With rVV10, we obtain for C10H8Cl2CuI2N2 (space group P-1) (+1% axial strain in the [100] direction) (remark: doubtful) an electron effective mass of 3.81 m₀.

Calculations on CO2 (space group P42/mnm) (at 2 GPa) with PBEsol+D3 yield a softest optical mode frequency at q = 0 (negative if unstable) of 125.5 1/cm.

With WC, we obtain for ZrPd6Bi (space group P4/mmm) (remark: doubtful: it includes the strain energy of another functional's geometry) a formation energy from the elements of -0.55 eV per atom.

Calculations on Pt4In3Ga (space group I4/mmm) with PET-OMAD-S (machine-learned potential) yield a softest optical mode frequency at q = 0 (negative if unstable) of 24.67 1/cm.

With MACE-MPA-0 (machine-learned potential), we obtain for UV2 (space group Fd-3m) (+1.5% axial strain in the [001] direction) (remark: without LO-TO splitting) a highest optical phonon frequency at Γ of 233 1/cm.

With DFT-LDA, we obtain for CrAs2Se6 (space group R3) (remark: doubtful: the run may have ended in a false, metastable or unconverged electronic or spin state) a near-Fermi-level density of states (DOS, window half-width ≈ 0.2 eV) of 1.091 states/eV per atom and a maximum site-projected spin moment of 0.000 Bohr magnetons.

Calculations on Ta4VMn5 (space group P4/mmm) (+2% biaxial strain in the (001) plane) with r2SCAN meta-GGA yield a near-Fermi-level density of states (DOS, window half-width ≈ 0.2 eV) of 0.266 states/eV per atom, an elastic strain energy of 18.22 meV atom⁻¹ and an average of the two in-plane principal stresses (tension taken as positive) of 10.41 GPa.

Calculations on Ba2CrNbO6 (space group Fm-3m) (uniaxial ε_[111] = +1.6%, ε⊥ = 0) with HSE06 hybrid DFT (remark: not the ground state) yield a maximum site-projected spin moment of 2.813 Bohr magnetons.

With DFT (PBEsol), we obtain for RbSbV2O6 (space group I-42m) a near-Fermi-level density of states (DOS, window half-width ≈ 0.2 eV) of 0.421 states/eV per atom, a spin polarisation near the Fermi level of -1.40 % and a maximum site-projected spin moment of 0.247 Bohr magnetons.

Calculations on Fe7Ni (space group Pmmm) with optPBE-vdW (remark: doubtful: it includes the strain energy of another functional's geometry) yield a formation energy from the elements of 0.02 eV per atom.

With PBEsol+SOC, we obtain for MnNi5 (space group P-62m) a calculated energy band gap of 0.00 eV.

Calculations on Bi2In2Se3Te3 (space group R3m) with r2SCAN+rVV10 yield an average volume per atom of 30.2 Å^3/atom.